HfO2 (hafnium oxide) (space group P42/nmc); GW (G0W0 from LDA); theoretical smallest direct gap 6.590 eV [measured: HfO2 (phase not stated): smallest direct gap = 5.9 eV]
ordered Hf0.5Ti1.5N (space group Amm2), uniaxial [010] strain of -0.5%; RPBE; density of states within about 0.2 eV of the Fermi level 0.503 states/eV per atom; energy relative to the unstrained cell 0.331 meV/atom; uniaxial stress, positive in tension -1.468 GPa
ZrSiC2 (space group R3m); WC; hole mass (harmonic mean over directions) 0.769 m_e
Al2GaInO6 (space group Cm); MACE-MPA-0 (machine-learned potential); bulk modulus 109 GPa
AlCl3, sheet, +1% biaxial strain in its plane; r2SCAN; electron affinity 2.08 eV
NbVS4 (space group Cmmm), at 2 GPa; PBE; theoretical band gap 0.00 eV
ZnPbS2 (space group R3m); PET-OMat-S (machine-learned potential); volume 27.0 Å³ per atom
MgCdHf2O6 (space group R3); PBE; volume 12.5 Å³ per atom
Cu7InO4 (space group P2/m), at 4 GPa; CHGNet 0.3.0 (machine-learned potential) (remark: doubtful: it relaxed to a cell whose proportions differ from the given one's by over 8%); volume 13.0 Å³ per atom
GeSc4Te7 (space group P-3m1); MACE-MPA-0 (machine-learned potential) (remark: doubtful: it includes the strain energy of another functional's geometry); energy of formation -0.97 eV per atom
Au2Ag (space group Cmcm), +1% (001) biaxial strain, out-of-plane dimension fixed; PBE (remark: doubtful); energy relative to the unstrained cell 2.792 meV/atom
ordered Sn0.4Si0.6 (space group R3m); PBE; volume 26.1 Å³ per atom